r2SCAN gives MgCdZn2Te4 (space group I-42m) a rms displacement along one axis (Te, 0 K) of 4.1 pm and a rms displacement along one axis (Te, 300 K) of 11.4 pm.

r2SCAN predicts that Mo3Te4 (space group R-3) has a percent change of axes for 1 percent of volume (a) of 0.32 and a percent change of axes for 1 percent of volume (c) of 0.36.

r2SCAN predicts that the B 1s level in B$_4$Cr$_3$ (space group Immm, no. 71) (reference: ZrB2, in space group 191) has a binding energy from the Fermi level of 187.57 eV, a binding energy shift of -0.33 eV, an initial state part of the shift of -0.21 eV and a screening part of the shift of -0.12 eV.

HSE06 with spin–orbit coupling predicts that electrons in the conduction band of Bi2InS4F (space group C2/m, No. 12) has a Seebeck coefficient at 300 K (doping 1e+18 per cm³) of -558 μV/K, a Seebeck coefficient at 300 K (doping 1e+19 per cm³) of -361 μV/K, a Seebeck coefficient at 300 K (doping 1e+20 per cm³) of -170 μV/K and a Seebeck coefficient at 300 K (doping 1e+21 per cm³) of -42 μV/K.

r2SCAN gives ZnV2Te2O10 (space group P-1) (at 600 K) a lattice thermal conductivity (a) of 1.5 W/(m K), a lattice thermal conductivity (b) of 2.3 W/(m K) and a lattice thermal conductivity (c) of 1.7 W/(m K).

r²SCAN with spin–orbit coupling gives AuCsH$_3$N (space group C2/c, no. 15) (remark: The undoped crystal's own electrons and holes change the coefficient by 10 μV/K or more up to 10¹⁸ per cm³ at 900 K, and the second set's often at heavier doping and lower temperature too. Those values hang on the gap, and on giving electrons and holes the same relaxation time. r2SCAN usually makes a gap too narrow. HSE06 gives these bands a gap of 1.08 eV) a undoped conductivity over relaxation time (600 K) of 0.00035 ×10¹⁸ per Ω m s and a undoped conductivity over relaxation time (900 K) of 0.017 ×10¹⁸ per Ω m s.

r2SCAN gives IrO$_6$Sc$_3$ (space group R$\bar{3}$, no. 148) (at 300 K) a median free path (heat carriers) of 68 nm, a median speed (heat carriers) of 3.2 km/s and a median lifetime (heat carriers) of 21 ps.

r²SCAN+U gives Fe2MoO4 (space group C2/m) (at 600 K) a lattice thermal conductivity (a) of 8.4 W/(m K), a lattice thermal conductivity (b) of 8.7 W/(m K) and a lattice thermal conductivity (c) of 8.8 W/(m K).

r²SCAN+rVV10 predicts that ZnSiSb2 (space group I-42d) (remark: without LO-TO splitting) has a top optical phonon of 346 cm⁻¹.

r²SCAN with spin–orbit coupling gives electron carriers in SnTe$_4$Y$_4$ (space group C2/m, no. 12) (remark: The undoped crystal's own electrons and holes change the coefficient by 10 μV/K or more up to 10²⁰ per cm³ at 300 K, up to 10²⁰ at 600 K and up to 10²⁰ at 900 K, and the second set's often at heavier doping and lower temperature too. Those values hang on the overlap, and on giving electrons and holes the same relaxation time. r2SCAN can close a real gap. HSE06 gives these bands no gap) a Seebeck coefficient at 900 K (doping 1e+18 per cm³) of -52 μV/K, a Seebeck coefficient at 900 K (doping 1e+19 per cm³) of -53 μV/K, a Seebeck coefficient at 900 K (doping 1e+20 per cm³) of -66 μV/K and a Seebeck coefficient at 900 K (doping 1e+21 per cm³) of -61 μV/K.

HSE06 predicts that CaLa$_2$O$_6$Rh (space group P2$_1$/c, no. 14) has an electronic permittivity of 4.91, a refractive index of 2.21, a birefringence of 0.032, a reflectance below the gap of 0.143 and an electronic polarisability of 18.4 Å³ per formula unit.

r²SCAN+rVV10 predicts that BaCuLaSTe$_2$ (space group Cmcm, no. 63) has a nearest neighbours (Cu–S) of 2.53 Å, a nearest neighbours (Cu–Te) of 2.63 Å, a nearest neighbours (La–S) of 2.88 Å and a nearest neighbours (Ba–S) of 3.23 Å.

HSE06 gives GeO$_4$V (space group I4$_1$md, no. 109) an electronic permittivity of 5.57, a refractive index of 2.36, a birefringence of 0.042, a reflectance below the gap of 0.164 and an electronic polarisability of 8.27 Å³ per formula unit.

PBEsol gives kagome Fe$_3$Sn$_2$ a plasma energy (carriers by spin, majority) of 2.4 eV, a states at Fermi level (carriers by spin, majority) of 0.35 per eV per atom, an electron phonon coupling lambda (carriers by spin, majority) of 0.33, a transport electron phonon coupling (carriers by spin, majority) of 0.34, a plasma energy (carriers by spin, minority) of 1.1 eV and a states at Fermi level (carriers by spin, minority) of 0.18 per eV per atom.

r²SCAN+rVV10 predicts that WMoSe3S (space group P-6m2) has a vibrational free energy (50 K) of 41 meV/atom, a vibrational free energy (100 K) of 38 meV/atom, a vibrational free energy (200 K) of 24 meV/atom, a vibrational free energy (298 K) of 0.0 meV/atom, a vibrational free energy (600 K) of -114 meV/atom and a vibrational free energy (1000 K) of -325 meV/atom.

r²SCAN+rVV10 predicts that dirubidium pentasulfide (Rb$_2$S$_5$) (space group P2$_1$2$_1$2$_1$, no. 19) (at 300 K) has a lattice thermal conductivity of 0.44 W/(m K), an isotopically pure lattice thermal conductivity of 0.44 W/(m K), a lattice thermal conductivity in 100 nm grains of 0.40 W/(m K), a lattice thermal diffusivity of 0.32 mm²/s, an isochoric heat capacity of 1.37 MJ/(m³ K) and a heat capacity weighted anharmonic linewidth percent of frequency of 6.8.

r²SCAN+U gives DyO$_3$V (space group Pnma, no. 62) a rms displacement at 298 K (Dy, a) of 0.059 Å, a rms displacement at 298 K (Dy, b) of 0.067 Å, a rms displacement at 298 K (Dy, c) of 0.066 Å, a rms displacement at 298 K (V, a) of 0.055 Å, a rms displacement at 298 K (V, b) of 0.056 Å and a rms displacement at 298 K (V, c) of 0.057 Å.

r²SCAN with spin–orbit coupling predicts that electron carriers in F$_{10}$SrTe$_2$ (space group C2/c, no. 15) has a Seebeck coefficient at 900 K (doping 1e+18 per cm³) of -719 μV/K, a Seebeck coefficient at 900 K (doping 1e+19 per cm³) of -520 μV/K, a Seebeck coefficient at 900 K (doping 1e+20 per cm³) of -323 μV/K and a Seebeck coefficient at 900 K (doping 1e+21 per cm³) of -132 μV/K.

r2SCAN predicts that chalcopyrite magnesium germanium diphosphide has a band edge's slope at 300 K (conduction edge at a fixed lattice) of -0.21 meV/K, a band edge's zero point shift (conduction edge at a fixed lattice) of -40 meV and a band edge's shift at 300 K (conduction edge at a fixed lattice) of -82 meV.

r²SCAN+U gives Magnéli phase O$_9$V$_5$ (remark: may be too low, without LO-TO splitting) a highest phonon frequency of 735 cm-1.

r²SCAN+rVV10 and r²SCAN gives Al$_4$S$_7$Zn (space group Pmn2$_1$, no. 31) a mean longitudinal polar phonon of 48 meV.

HSE06 with spin–orbit coupling gives electron carriers in natisite-type lithium titanosilicate a Seebeck coefficient at 300 K (doping 1e+18 per cm³) of -668 μV/K, a Seebeck coefficient at 300 K (doping 1e+19 per cm³) of -470 μV/K, a Seebeck coefficient at 300 K (doping 1e+20 per cm³) of -276 μV/K and a Seebeck coefficient at 300 K (doping 1e+21 per cm³) of -112 μV/K.

r2SCAN predicts that Ag$_2$S$_4$SnSr (space group I222, no. 23) has an electronic permittivity of 6.24, an ionic permittivity of 8.06, a refractive index of 2.50, a birefringence of 0.284, a reflectance below the gap of 0.183 and an electronic polarisability of 29.2 Å³ per formula unit.

r²SCAN and r²SCAN+rVV10 predicts that CuC2N3 (space group Cmcm) has a highest polar longitudinal frequency of 2394 cm-1.

r2SCAN predicts that orthorhombic tin difluoride has a strongest Raman line of 371 cm-1, a strongest Raman line percent of area of 28, a strongest Raman line efficiency of 94 ×10⁻⁹ per cm per sr, a total Raman efficiency of 330 ×10⁻⁹ per cm per sr and a mean electronic permittivity of 3.24.

r2SCAN gives diopside-type CaGe$_2$MgO$_6$ a vibrational free energy (50 K) of 73 meV/atom, a vibrational free energy (100 K) of 72 meV/atom, a vibrational free energy (200 K) of 64 meV/atom, a vibrational free energy (298 K) of 49 meV/atom, a vibrational free energy (600 K) of -31 meV/atom and a vibrational free energy (1000 K) of -192 meV/atom.

r²SCAN with spin–orbit coupling gives electron carriers in AsBi$_3$S$_6$ (space group P2$_1$/m, no. 11) (remark: The undoped crystal's own electrons and holes change the coefficient by 10 μV/K or more up to 10¹⁸ per cm³ at 600 K and up to 10¹⁹ at 900 K, and the second set's often at heavier doping and lower temperature too. Those values hang on the gap, and on giving electrons and holes the same relaxation time. r2SCAN usually makes a gap too narrow. HSE06 gives these bands a gap of 0.95 eV) a Seebeck coefficient at 300 K (doping 1e+18 per cm³) of -425 μV/K, a Seebeck coefficient at 300 K (doping 1e+19 per cm³) of -234 μV/K, a Seebeck coefficient at 300 K (doping 1e+20 per cm³) of -89 μV/K and a Seebeck coefficient at 300 K (doping 1e+21 per cm³) of -26 μV/K.

r2SCAN gives strontium oxyorthosilicate (Sr$_3$SiO$_5$) (space group P4/ncc, no. 130) a mean linear thermal expansion (1000 K) of 11.3 ppm/K.

r²SCAN+rVV10 predicts that AsBrCd$_3$I$_2$ (space group Pm, no. 6) (at 300 K) has a median free path (heat carriers) of 9.7 nm, a median speed (heat carriers) of 1.0 km/s and a median lifetime (heat carriers) of 9.0 ps.

r2SCAN predicts that Ag3PtF7 (space group Cm) (remark: signs depend on the cell's orientation) has a Pockels coefficient (r31) of 3.87 pm/V, a Pockels coefficient (r53) of 2.93 pm/V, a Pockels coefficient (r33) of -2.93 pm/V, a Pockels coefficient (r51) of -2.18 pm/V, a Pockels coefficient (r13) of -1.60 pm/V and a Pockels coefficient (r62) of 1.26 pm/V.

r²SCAN+rVV10 gives Ba(C2H2O4)(C2O4)·2H2O (space group C2/c) (remark: without LO-TO splitting) a top optical phonon of 3687 cm⁻¹.

r²SCAN with spin–orbit coupling predicts that holes in CuKO (space group I4/mmm, no. 139) (remark: The undoped crystal's own electrons and holes change the coefficient by 10 μV/K or more up to 10¹⁸ per cm³ at 900 K, and the second set's often at heavier doping and lower temperature too. Those values hang on the gap, and on giving electrons and holes the same relaxation time. r2SCAN usually makes a gap too narrow; The holes are so heavy that they may hop rather than move in bands, which the calculation assumes) has a Seebeck coefficient at 900 K (doping 1e+18 per cm³) of 769 μV/K, a Seebeck coefficient at 900 K (doping 1e+19 per cm³) of 592 μV/K, a Seebeck coefficient at 900 K (doping 1e+20 per cm³) of 394 μV/K and a Seebeck coefficient at 900 K (doping 1e+21 per cm³) of 194 μV/K.